{"formula": "a-InGaZnO4 model prepared by cooling at 270 K/ps", "case": "O atom (bonded to 1 In, 1 Ga and 2 Zn at 1.93 to 2.11 Å), sample 1, generated by quenching, no defect introduced", "xc": "HSE06 on r2SCAN geometries", "remark": "such values missed their lab check; a learned potential made the glass", "¹⁷O quadrupolar coupling constant C_Q [MHz]": -1.89}